Computed values

[r²SCAN] Zr3SnN2 in P6_3/mmc, hexagonal, (10-10) facet: workfunction = 3.02 eV
[r²SCAN] Ti3Mn2Rh in P4/mmm, tetragonal, (111) facet: workfunction = 4.12 eV
[r²SCAN] Tb5Zn4Tl in P4/mmm, tetragonal, (110) facet: workfunction = 3.61 eV
[r²SCAN] CaFeSi in P4/nmm, tetragonal, (001) facet: workfunction = 2.01 eV
[r²SCAN] Y5Pb3 in P63/mcm, (10-12) surface: workfunction = 3.63 eV
[r²SCAN] Hf2Ni3Si4 in Cmce, (110) surface, no spin: workfunction = 4.48 eV
[r²SCAN] Sc5Te8 in C2/m, monoclinic, (11-1) facet: workfunction = 5.46 eV
[r²SCAN] Hf3Pd3Al2 in C2/m, monoclinic, (20-3) facet: workfunction = 4.00 eV
[r²SCAN] tungsten, (211) facet: workfunction = 4.35 eV [experiment: work function 4.5 eV ((211) face, photoelectric)]
[r²SCAN] Hf2Be2In in P4/mbm, tetragonal, (111) facet: workfunction = 4.23 eV
[r²SCAN] Zr4PtGa in I422, tetragonal, (103) facet: workfunction = 3.76 eV
[r²SCAN] Zr5Sn3Si in P6_3/mcm, hexagonal, (11-20) facet: workfunction = 4.04 eV
[r²SCAN] Fe5Ga2Si in I4/mmm, tetragonal, (101) facet: workfunction = 4.40 eV
[r²SCAN] La5Ga in C2/m, monoclinic, (101) facet: workfunction = 2.99 eV
[rev-vdW-DF2] NbSe5 in C2/m, monoclinic, (10-1) facet: workfunction = 5.09 eV
[r²SCAN+rVV10] NbRhGe in Pnma, orthorhombic, (012) facet: workfunction = 4.42 eV